First-principles data

rhombohedral MgZnHg6SeSTe6 (R3m), -1.5% equibiaxial strain in (0001) by GGA-PBEsol => out-of-plane strain normal to (0001) 1.122 %